Calculated properties

CaPt$_3$Y$_2$ (space group #123) | MACE-MPA-0 (machine-learned potential) | Voigt–Reuss–Hill shear modulus 34.34 GPa | Hill Young's modulus E$_H$ 90.27 GPa | elastic stiffness constant C$_{11}$ 125.8 GPa | elastic stiffness constant C$_{12}$ 60.64 GPa | elastic stiffness constant C$_{13}$ 57.58 GPa | elastic stiffness constant C$_{33}$ 126.5 GPa
HgGa4Sb4Te (space group R3m), -2% uniaxial strain along [11-20] | B3PW91 (remark: doubtful: differences from other cells or methods may come from unequal k-meshes, smearings or other settings) | theoretical band gap E$_g$ 0.7 eV
GaTi$_2$Zn$_3$ (space group #25) | optB88-vdW (remark: doubtful: it includes the strain energy of another functional's geometry) | formation energy -0.3 eV/atom
Hf3Se4Te2 (space group P-3m1) | HSE06+D3(BJ) | formation energy -1.3 eV/atom
SrPtO3 (space group Imma) | r²SCAN | volume per atom 13 A^3/atom
Cd4S3Te (space group Amm2) | r²SCAN | formation energy -0.7 eV/atom
Cu$_2$Ge$_4$HfTi (space group #99) | r²SCAN | volume per atom 15 A^3/atom
CoZr$_2$ (space group #139) | HSE06 | theoretical band gap E$_g$ 0.0 eV; vs measured: CoZr2 (I4/mcm): band gap = 0 eV (a metal, no gap)